Crystal, Symmetry, Case, Method, Remark, Result
LaPb3, Pm-3m, -, rev-vdW-DF2, -, bulk elastic modulus 46 GPa
Y2AlN3, No. 71, -, r²SCAN, -, cell volume per atom 12.7 Å³/atom
PbCaF4, No. 166, -, HSE06@PBE, -, calculated band gap 5.85 eV
Ta4CN3, No. 164, -, MACE-MPA-0 (machine-learned potential), without LO-TO splitting, highest-frequency Γ mode without LO–TO splitting 526 cm-1
Ca2ScVO6, No. 14, -, CHGNet 0.3.0 (machine-learned potential), -, bulk elastic modulus 138 GPa
Cd3STe2, Cm, at 0.5 GPa, r²SCAN, -, lattice parameter a 19.35 Å; unit-cell edge length b 4.467 Å; cell length c 8.958 Å; theoretical density 5.506 g/cc; avg. NN distance rNN 2.660 Å; min. S–1NN distance 2.546 Å
ordered PbS0.25Se0.375Te0.375, No. 25, -, SevenNet-l3i5 (machine-learned potential), without LO-TO splitting, highest-frequency Γ mode without LO–TO splitting 201 cm-1
CoCu2Al, Cmmm, -, SevenNet-l3i5 (machine-learned potential), -, bulk elastic modulus 162 GPa